Simulation summary

Strontium-site hafnium (Hf$_{Sr}$) in Sr$_2$SnO$_4$ (distrontium stannate) (Cmce, No. 64) (1 in 8) was studied in DFT-HSE06 (remark: doubtful: a label or description may not fit the structure that was computed), where its mean distance from the doped site to its 8 nearest neighbours equals 2.413 Å.
Silver-site zinc (Zn$_{Ag}$) (site 2 of 2) in Mg$_4$Ag$_3$Ga (P4/mmm, No. 123) (1 in 12) was studied in DFT-r2SCAN, where its mean distance from the doped site to its 8 nearest neighbours equals 2.851 Å and its change in volume per atom equals -0.514 %.
Within DFT-PBEsol, strontium-site rhenium (Re$_{Sr}$) (8-fold site) in SrHfO$_3$ (strontium hafnium oxide) (Cmcm, No. 63) (1 in 8) (remark: doubtful: the cell's symmetry or starting geometry may have kept it from a lower structure) is found to have a mean distance from the doped site to its 8 nearest neighbours of 2.670 Å and a change in volume per atom of -1.794 %.
Hafnium-site zirconium (Zr$_{Hf}$) in Hf$_2$FeIr$_2$CuGa$_2$ (P$\bar{4}$m2, No. 115) (25% Zr) was studied in DFT-PBEsol, where its mean distance from the doped site to its 8 nearest neighbours equals 2.691 Å and its change in volume per atom equals 0.410 %.
Iron-site tin (Sn$_{Fe}$) in B2 iron monosilicide (25% Sn) was studied in DFT-r2SCAN, where its mean distance from the doped site to its 8 nearest neighbours equals 2.606 Å and its change in volume per atom equals 29.80 %.
Calcium-site hafnium (Hf$_{Ca}$) (site 2 of 3) in monocalcium silicate-walstromite (1 in 6) was studied in DFT-r2SCAN (remark: doubtful: the result may have an error that comes from the set-up or the analysis), where its mean distance from the doped site to its 8 nearest neighbours equals 2.507 Å.
Within DFT-r2SCAN, calcium-site niobium (Nb$_{Ca}$) in triclinic CaGe$_2$O$_5$ (25% Nb) (remark: doubtful: the result may have an error that comes from the set-up or the analysis) is found to have a mean distance from the doped site to its 8 nearest neighbours of 2.398 Å.
Within DFT-r2SCAN, indium-site manganese (Mn$_{In}$) in InGeI$_3$ (Cmcm, No. 63) (1 in 6) (remark: doubtful: a label or description may not fit the structure that was computed) is found to have a mean distance from the doped site to its 8 nearest neighbours of 3.259 Å.
Scandium-site magnesium (Mg$_{Sc}$) (site 2 of 3) in Sc$_5$PtAu$_4$ (P4/mmm, No. 123) (1 in 20) was studied in DFT-r2SCAN, where its mean distance from the doped site to its 8 nearest neighbours equals 2.966 Å and its change in volume per atom equals -0.383 %.
Iron-site indium (In$_{Fe}$) in Heusler MnFe$_2$Si (25% In) was studied in DFT-PBEsol, where its mean distance from the doped site to its 8 nearest neighbours equals 2.763 Å and its change in volume per atom equals 20.54 %.
Within DFT-r2SCAN, hafnium-site rhodium (Rh$_{Hf}$) in cubic trihafnium tetranitride (I$\bar{4}$3d, No. 220) (1 in 12) (remark: doubtful: the result may have an error that comes from the set-up or the analysis) is found to have a mean distance from the doped site to its 8 nearest neighbours of 2.341 Å.
Within DFT-r2SCAN, yttrium-site chromium (Cr$_{Y}$) in YNiO$_3$ (yttrium nickelate) (Pnma, No. 62) (1 in 8) (remark: doubtful: the result may have an error that comes from the set-up or the analysis) is found to have a mean distance from the doped site to its 8 nearest neighbours of 2.248 Å.
Within DFT-r2SCAN, lead-site silicon (Si$_{Pb}$) in tetragonal perovskite lead titanium oxide (1 in 8) (remark: doubtful: the result may have an error that comes from the set-up or the analysis) is found to have a mean distance from the doped site to its 8 nearest neighbours of 2.480 Å.
Within DFT-r2SCAN, Lu substituting for Pt in half-Heusler TiPtGe (F-43m) (25% Lu) (remark: doubtful: the cell's symmetry or starting geometry may have kept it from a lower structure) is found to have a mean distance from the doped site to its 8 nearest neighbours of 3.128 Å and a change in volume per atom of 17.04 %.
Palladium-site calcium (Ca$_{Pd}$) in PdAl$_2$ (Fm$\bar{3}$m, No. 225) (5% Ca) was studied in DFT-r2SCAN, where its mean distance from the doped site to its 8 nearest neighbours equals 3.260 Å and its change in volume per atom equals 0.449 %.